Calculated properties

Ho₄Sr₃O₉ [R32]
functional: r²SCAN
remark: 4f moments left out
total magnetic moment per atom: 0.00 Bohr magnetons per atom

La₃SiBi₂ [Cmcm]
functional: r²SCAN
crystal density: 7.05 g/cm^3
energy relative to competing phases: 104 meV/atom
E_coh: 4.54 eV atom⁻¹
total density of states (TDOS) at EF: 0.40 per eV per atom

Cs₂TeO₃ [P6₃cm]
functional: r2SCANh
V/N: 24.7 Å³ per atom

TaTiO₄ [I4₁md], ion: Li, by: interstitial, directions: 1
functional: a learned potential (on structures that it relaxed and DFT didn't)
MLIP migration barrier of interstitial Li along the lowest-energy path: 0.09 eV

K2TaTcN4 [P21]
functional: r2SCAN+rVV10
computed band-gap energy: 0.00 eV

ErSi [Cmcm]
functional: GGA-PBE
rigidity modulus: 67.1 GPa
tensile modulus: 163 GPa

MoTeSe [P6̄m2]
functional: r2SCAN+rVV10
total magnetic moment per atom: 0.00 Bohr magnetons per atom

BiPtSb [Pca2₁]
functional: r2SCAN+rVV10
rigidity modulus: 51 GPa
tensile modulus: 133 GPa

GaNi₂Zr₂Sb [P4̄m2]
functional: GGA-PBE
computed band-gap energy: 0.00 eV

RhLaGe [P2₁3]
functional: r²SCAN
V/N: 22.7 Å³ per atom

Mg₉Tb [R3̄m]
functional: GGA-PBE
V/N: 23.7 Å³ per atom

MnCoSr₂O₅ [P4/mmm]
functional: r²SCAN
crystal density: 5.45 g/cm^3
energy relative to competing phases: 88 meV/atom
E_coh: 5.20 eV atom⁻¹
total density of states (TDOS) at EF: 0.05 per eV per atom

CaN₂H₄ [I4₁/amd]
functional: r2SCAN+rVV10
V/N: 9.6 Å³ per atom

Ra3Cd2O3S2 [R3m], gap: HSE06, wavelength: 589, thickness: 500
functional: r2SCAN+rVV10 with independent particles and HSE06's gap, at 589 nm
refractive index at 589 nm (for photon energies below the direct gap): 2.21
birefringence at 589 nm (if below the direct band gap): 0.145

FeO [I4/m]
functional: r2SCAN+U
total magnetic moment per atom: 0.00 Bohr magnetons per atom

Ta₄NiTe₄ [Ibam]
functional: r2SCAN+rVV10
remark: the magnetic order is undecided
total magnetic moment per atom: 0.00 Bohr magnetons per atom